Relaxed structures from a DFT study of an O vacancy near the interface of orthorhombic HfO2(100) on amorphous SiO2

They can include metastable forms and reference structures, such as a clean host or a free molecule. Learned potentials proposed many of the starting structures, and made any amorphous part.

A periodic cell (Hf100O347Si74), relaxed in HSE06:
521
Lattice="11.312 11.2991 0 -11.2096 11.2991 0 0 0 25.829" pbc="T T T"
O -1.604 7.976 0.006
O -0.068 10.215 0.026
O -1.566 19.261 0.006
O -0.06 21.519 0.049
O 6.76 12.388 0.133
O 2.879 6.004 0.151
O -6.317 7.637 0.22
O 4.949 7.638 0.229
O -4.017 8.84 0.25
O -4.508 12.369 0.177
O 2.924 17.308 0.171
O 0.353 6.768 0.315
O 7.246 8.847 0.279
O -1.938 13.187 0.256
O 9.315 13.218 0.312
O 0.391 18.062 0.317
O -8.832 10.905 0.382
O 2.474 10.926 0.387
O -6.344 15.435 0.421
O 4.926 15.457 0.42
Hf -2.181 4.123 0.948
Hf -8.821 13.127 0.94
Hf 2.455 13.144 0.944
Hf -2.139 15.405 0.942
Hf 1.095 4.96 0.957
Hf 1.137 16.258 0.957
Hf -7.716 9.287 1.075
Hf 3.559 9.288 1.082
Hf -0.002 8.572 1.188
Hf 6.804 10.697 1.246
Hf 0.038 19.866 1.191
Hf 4.62 5.862 1.286
Hf -4.453 10.665 1.265
Hf 5.931 14.099 1.349
Hf 4.672 17.176 1.298
Hf -3.061 7.382 1.393
Hf -0.782 11.909 1.419
Hf 10.464 11.907 1.439
Hf -5.333 14.084 1.359
Hf -3.014 18.67 1.403
O -2.497 10.709 1.742
O -0.395 3.71 1.847
O 8.747 10.709 1.756
O -6.996 12.9 1.775
O 4.276 12.912 1.788
O -0.349 14.989 1.839
O -4.702 6.198 1.88
O 1.862 8.432 1.889
O -4.655 17.478 1.876
O 1.902 19.724 1.889
O 0.937 1.092 2.447
O 2.011 3.391 2.43
O -5.961 10.052 2.391
O 5.321 10.056 2.392
O 0.995 12.393 2.442
O -3.542 14.616 2.416
O 7.719 14.63 2.415
O 2.062 14.695 2.43
O -1.376 7.909 2.549
O -2.404 5.597 2.57
O 3.204 5.566 2.649
O -7.113 7.877 2.64
O 4.155 7.879 2.645
O -2.353 16.884 2.572
O -1.325 19.2 2.553
O -0.261 10.193 2.662
O -4.756 12.308 2.73
O 6.516 12.32 2.714
O 3.258 16.867 2.662
O -0.223 21.488 2.676
O 0.72 6.13 2.939
O 0.768 17.419 2.941
O 7.483 8.621 2.996
O -3.787 8.665 2.965
O -8.252 10.684 3.018
O 3.023 10.685 3.024
O -5.921 15.302 3.027
O 5.342 15.311 3.025
O -1.494 1.629 3.113
O -1.443 12.918 3.098
Hf 0.259 2.84 3.606
Hf -4.227 5.1 3.638
Hf 2.418 7.3 3.606
Hf -6.628 11.808 3.592
Hf 4.646 11.814 3.595
Hf 0.309 14.135 3.603
Hf -4.178 16.394 3.639
Hf 2.464 18.596 3.607
Hf -2.017 9.665 3.699
Hf 9.232 9.655 3.71
Hf 3.418 4.059 4.008
Hf -0.995 6.282 4.01
Hf -5.629 8.559 3.954
Hf 5.637 8.557 3.958
Hf -10.006 10.835 3.975
Hf 1.264 10.838 3.97
Hf -3.29 13.105 4.011
Hf 7.97 13.111 4.013
Hf 3.471 15.358 4.012
Hf -0.945 17.575 4.013
O -0.957 4.228 4.518
O -5.454 6.506 4.477
O 5.806 6.501 4.479
O 1.253 8.754 4.498
O -3.186 11.059 4.524
O 8.07 11.06 4.526
O -7.721 13.268 4.457
O 3.542 13.268 4.459
O -0.906 15.522 4.516
O 1.301 20.05 4.503
O 0.51 1.286 5.013
O -1.729 8.079 5.039
O -6.212 10.319 5.006
O 5.051 10.319 5.009
O 0.565 12.585 5.009
O -3.935 14.856 5.046
O 7.325 14.86 5.047
O -1.676 19.373 5.048
O 2.741 5.806 5.106
O 2.791 17.107 5.112
O 1.67 3.539 5.207
O -2.824 5.81 5.196
O -7.332 8.054 5.239
O 3.93 8.053 5.241
O -0.583 10.341 5.241
O 1.723 14.837 5.21
O -2.773 17.105 5.199
O -0.537 21.637 5.25
O -5.047 12.596 5.309
O 6.21 12.598 5.303
O 0.174 6.517 5.718
O -4.337 8.795 5.668
O 6.926 8.797 5.678
O 2.458 11.05 5.711
O -8.802 11.05 5.71
O -2.078 13.325 5.746
O -6.555 15.552 5.713
O 4.708 15.555 5.715
O 0.224 17.812 5.721
O 9.178 13.326 5.751
Hf 0.072 8.601 6.249
Hf -2.194 4.074 6.277
Hf 4.553 6.322 6.262
Hf -4.436 10.853 6.261
Hf 6.824 10.854 6.264
Hf -8.917 13.094 6.26
Hf 2.345 13.093 6.26
Hf -2.141 15.371 6.277
Hf 4.603 17.624 6.263
Hf 0.123 19.898 6.255
Hf 1.355 5.116 6.644
Hf -3.179 7.402 6.579
Hf -7.627 9.643 6.599
Hf 3.636 9.642 6.598
Hf -0.889 11.929 6.594
Hf 10.369 11.93 6.598
Hf -5.377 14.169 6.647
Hf 5.883 14.17 6.649
Hf 1.408 16.414 6.649
Hf -3.125 18.699 6.583
O -4.867 6.213 7.106
O 1.909 8.528 7.127
O -4.814 17.511 7.106
O 1.961 19.828 7.132
O -0.366 3.965 7.16
O -2.622 10.793 7.159
O 8.637 10.792 7.164
O -7.099 13.04 7.176
O 4.162 13.04 7.177
O -0.314 15.263 7.161
O 0.826 1.138 7.574
O -1.402 7.935 7.622
O -5.872 10.208 7.626
O 5.39 10.208 7.629
O 0.878 12.437 7.574
O -1.349 19.233 7.63
O 3.14 5.646 7.675
O -3.603 14.73 7.698
O 7.656 14.731 7.699
O 3.193 16.945 7.68
O -2.52 5.669 7.812
O -7.002 7.949 7.841
O 4.259 7.949 7.84
O -0.266 10.176 7.796
O -2.466 16.968 7.816
O -0.215 21.475 7.802
O 1.983 3.381 7.904
O -4.712 12.458 7.942
O 6.547 12.458 7.943
O 2.034 14.68 7.91
O 0.765 6.243 8.334
O -3.764 8.536 8.319
O 7.499 8.533 8.324
O 0.817 17.543 8.338
O -1.522 1.742 8.414
O -8.193 10.782 8.361
O 3.067 10.782 8.36
O -1.47 13.042 8.41
O -5.972 15.245 8.41
O 5.287 15.243 8.413
Hf 0.184 2.873 8.921
Hf -4.345 5.199 8.888
Hf 2.495 7.404 8.857
Hf -2.071 9.702 8.854
Hf 9.191 9.702 8.859
Hf -6.487 11.941 8.926
Hf 4.772 11.941 8.928
Hf 0.233 14.173 8.923
Hf -4.291 16.499 8.887
Hf 2.547 18.702 8.862
Hf -10.04 10.778 9.133
Hf 1.219 10.78 9.13
Hf -1.094 6.396 9.161
Hf -1.04 17.696 9.168
Hf 3.412 4.026 9.327
Hf -5.583 8.672 9.274
Hf 5.68 8.672 9.273
Hf -3.309 13.218 9.324
Hf 7.95 13.218 9.327
Hf 3.463 15.325 9.334
O 1.206 8.732 9.645
O -5.589 6.579 9.676
O 5.675 6.58 9.674
O 1.259 20.029 9.652
O -0.99 4.331 9.806
O -0.935 15.632 9.81
O -3.018 11.22 9.94
O 8.243 11.219 9.945
O -7.687 13.255 9.969
O 3.57 13.254 9.971
O 0.642 1.219 10.078
O 0.685 12.518 10.081
O 2.721 5.82 10.234
O -1.703 8.138 10.21
O -6.105 10.44 10.213
O 5.154 10.438 10.213
O 2.771 17.118 10.242
O -1.649 19.439 10.218
O -0.597 10.343 10.33
O -0.543 21.643 10.337
O -2.885 5.952 10.37
O -3.935 15.004 10.381
O 7.323 15.002 10.383
O -2.831 17.253 10.376
O -7.392 8.176 10.524
O 3.868 8.175 10.519
O 1.597 3.535 10.588
O -5.049 12.755 10.585
O 6.211 12.753 10.593
O 1.649 14.833 10.599
O -4.29 8.922 10.943
O 6.972 8.921 10.945
O -0.005 6.543 10.994
O -6.577 15.597 11.028
O 4.683 15.596 11.035
O 0.052 17.843 11.002
O -2.153 2.203 11.13
O -9.004 10.81 11.108
O 2.253 10.811 11.102
O -2.101 13.504 11.128
Hf 4.442 6.388 11.417
Hf 0.112 8.637 11.413
Hf 4.49 17.688 11.422
Hf 0.168 19.937 11.42
Hf -2.254 4.262 11.466
Hf -9.04 12.846 11.481
Hf 2.214 12.849 11.483
Hf -2.202 15.562 11.47
Hf -4.556 10.929 11.634
Hf 6.701 10.926 11.638
Hf -1.269 11.712 11.648
Hf 9.989 11.71 11.653
Hf 1.231 5.261 11.825
Hf -3.064 7.534 11.817
Hf 1.282 16.558 11.839
Hf -3.009 18.835 11.823
O -4.906 6.343 12.14
Hf -5.317 14.344 12.067
Hf 5.937 14.339 12.077
O -4.851 17.642 12.138
O 1.797 8.206 12.284
Hf -7.941 9.47 12.324
Hf 3.315 9.464 12.305
O 1.851 19.516 12.299
O -0.442 3.982 12.48
O -0.394 15.284 12.488
O 0.288 1.482 12.576
O -2.83 11.052 12.558
O 8.428 11.052 12.564
O 0.335 12.783 12.581
O 3.001 5.806 12.805
O 3.052 17.109 12.816
O -1.402 8.162 12.857
O -0.311 10.29 12.903
O -7.75 12.297 12.935
O 3.503 12.299 12.932
O -1.341 19.459 12.868
O -0.259 21.592 12.912
O -2.504 5.784 12.956
O -6.098 10.357 13.045
O 5.151 10.351 13.035
O -2.451 17.086 12.963
O -5.134 12.564 13.084
O 6.116 12.557 13.096
O 1.908 3.28 13.216
O -6.661 7.719 13.156
O 4.599 7.715 13.15
O 1.947 14.581 13.236
O -3.754 15.088 13.185
O 7.502 15.086 13.187
Si 0.297 2.873 13.372
Si 0.336 14.17 13.385
O -3.99 8.242 13.524
O 7.269 8.242 13.527
O -6.665 14.721 13.546
Si -5.178 7.204 13.554
Si 6.082 7.202 13.552
O 4.587 14.717 13.555
O 0.798 5.83 13.749
Si -6.427 11.813 13.743
Si 4.819 11.8 13.742
O 0.85 17.135 13.761
Si -0.967 9.264 13.99
Si -0.904 20.562 14
Si -3.465 5.131 14.111
Si -3.414 16.431 14.115
O -8.547 9.842 14.204
O 2.698 9.839 14.18
Si 3.171 3.515 14.34
Si 2.27 6.12 14.295
Si 2.323 17.421 14.31
Si 3.216 14.81 14.354
O -4.795 5.983 14.592
O -4.747 17.28 14.591
O -0.222 2.685 14.835
O 0.293 8.713 14.819
O -0.214 13.978 14.839
O 0.357 20.028 14.838
O 2.895 4.884 15.14
O -2.106 9.603 15.087
O 9.164 9.593 15.098
O 2.514 7.427 15.188
Si 1.86 8.915 15.187
O 2.947 16.182 15.152
O 2.567 18.727 15.207
Si 1.924 20.222 15.214
O -2.583 4.952 15.449
O 4.778 11.931 15.369
O -6.445 11.973 15.368
O 2.907 13.647 15.438
O -8.341 13.654 15.43
O -2.541 16.25 15.457
O -10.802 11.607 15.995
O 0.414 11.595 15.957
Si -0.182 1.792 16.174
Si -0.171 13.075 16.174
Si -7.106 13.13 16.323
Si 4.128 13.089 16.329
O -1.823 7.349 16.398
O -1.753 18.63 16.396
O -6.137 14.436 16.502
O 5.131 14.365 16.505
Si -2.126 8.938 16.579
O -1.716 12.89 16.597
O 9.579 12.914 16.572
Si -2.042 20.218 16.584
Si -1.888 5.764 16.678
O 1.756 9.522 16.711
Si -1.83 17.047 16.687
O 1.824 20.831 16.743
O -0.473 5.051 17.02
O -0.422 16.317 17.013
Si 0.51 10.466 17.141
Si 0.575 21.773 17.176
O 0.611 2.679 17.264
O 0.635 13.95 17.267
O -3.557 9.14 17.366
O 7.771 9.134 17.416
O -0.897 9.663 17.369
O -3.72 14.34 17.362
O 7.54 14.256 17.4
O -0.816 20.939 17.373
Si 6.072 14.784 17.747
Si -5.183 14.868 17.734
O -7.562 12.701 17.823
O 3.659 12.672 17.83
Si 8.817 13.438 17.886
Si -2.495 13.46 17.883
Si -0.16 3.849 18.072
O -2.677 5.548 18.052
Si -0.122 15.125 18.082
O -5.125 16.445 18.126
O 6.105 16.365 18.106
O -2.592 16.842 18.08
O 0.753 11.34 18.49
O -10.603 11.318 18.562
O -1.486 3.125 18.686
O -3.049 12.216 18.728
O -1.453 14.404 18.697
Si -4.24 8.89 18.846
O 8.399 12.16 18.756
Si -3.982 5.769 18.934
Si 7.174 8.902 18.928
O -5.692 14.047 19.023
O 5.559 13.961 19.032
Si -3.88 17.083 18.985
O -4.073 7.338 19.187
O -5.836 9.096 19.195
O 5.577 9.11 19.244
O 0.732 4.353 19.288
O 7.336 7.35 19.291
Si 4.222 13.103 19.306
Si -7.005 13.155 19.294
O 0.777 15.654 19.285
O 1.328 6.904 19.645
O 1.307 18.227 19.674
O -3.421 9.851 19.855
O 8.037 9.855 19.922
O 0.611 9.353 20.005
Si 0.336 10.924 19.996
Si -2.769 11.312 20.029
Si 8.875 11.252 20.015
Si 0.03 22.215 19.999
O -6.556 11.843 20.091
O 4.631 11.767 20.088
O 0.452 20.664 20.119
Si 1.191 5.452 20.339
O -1.202 11.204 20.305
O -7.961 13.98 20.328
Si 1.26 16.75 20.334
O -3.815 5.061 20.364
O 3.142 8.704 20.381
O -8.25 8.768 20.38
O 3.297 13.951 20.351
O -3.759 16.325 20.399
Si 1.601 8.228 20.533
Si -6.641 8.808 20.598
Si 4.742 8.781 20.615
Si 1.529 19.567 20.562
O 2.748 16.422 20.847
O 2.644 5.117 20.921
O 1.19 11.702 21.108
O -10.622 11.783 21.201
O 5.163 15.533 21.211
O -6.147 15.628 21.204
O 5.234 7.422 21.343
O -6.129 7.453 21.333
O -3.414 12.059 21.278
O 8.426 12.106 21.32
Si 3.546 3.891 21.399
Si 3.618 15.188 21.387
O 0.192 5.545 21.614
Si 6.665 15.865 21.648
O 0.295 16.793 21.64
O -6.303 9.941 21.713
O 5.074 9.904 21.734
Si -6.663 11.503 21.672
Si 4.786 11.477 21.673
Si -4.641 15.879 21.672
O 1.097 7.946 22.053
O 7.418 14.525 22.141
O 1.099 19.236 22.091
O -8.158 11.748 22.165
O -4.015 14.506 22.219
O 5.987 12.333 22.316
Si 7.485 12.926 22.326
O 3.428 11.823 22.433
Si -4.102 12.917 22.418
Si -9.706 11.981 22.509
O -5.638 12.413 22.536
Si 1.832 11.956 22.553
O -4.773 5.739 22.766
Si 0.469 6.633 22.79
O -4.706 17.024 22.819
Si 0.513 17.899 22.81
Si -5.805 6.993 22.856
Si 5.49 6.989 22.884
O 3.318 3.623 22.984
O 3.377 14.993 22.983
O 1.286 2.155 23.144
O 1.453 13.414 23.144
O 4.106 6.675 23.638
O 1.317 10.867 23.649
O 4.149 17.951 23.645
O -0.886 6.768 23.654
O -5.089 8.185 23.717
O 6.207 8.178 23.744
O -10.083 10.886 23.653
O -0.854 18.025 23.655
O 1.629 6.224 23.82
O -3.236 12.652 23.765
O 8.181 12.71 23.774
O 1.674 17.509 23.843
Si 2.451 2.823 24.096
Si 2.559 14.16 24.11
Si 2.836 6.948 24.637
Si 2.885 18.238 24.647
O -7.966 12.992 24.909
O 3.385 13.077 24.955
O 2.674 8.472 25.144
O 2.72 19.766 25.139
Si -1.102 6.434 25.243
Si -5.391 8.663 25.213
Si 5.882 8.664 25.231
Si -10.135 11.065 25.237
Si 1.177 11.058 25.23
Si -1.066 17.719 25.248
Si -3.328 13.2 25.253
Si 7.959 13.232 25.253
O 1.868 3.563 25.477
O -0.618 4.789 25.504
O 1.91 14.878 25.472
O -0.577 16.078 25.511
O -6.059 10.087 25.606
O 5.211 10.09 25.602
O -3.802 14.702 25.613
O 7.469 14.729 25.607
O 0.653 12.52 25.745
O 0.565 1.227 25.764
O -2.65 5.893 25.794
O -2.612 17.176 25.801
